* wurtzite AlN [P63mc], Ce on Al's site, charge +1: DFT-HSE06 distance from Ce to N (the 3 nearest N) 2.13 Å, stretching force constant between Ce and N (the 3 nearest N) 11.0 eV/Å², distance from Ce to N (the 4th nearest N) 2.20 Å, stretching force constant between Ce and N (the 4th nearest N) 8.0 eV/Å²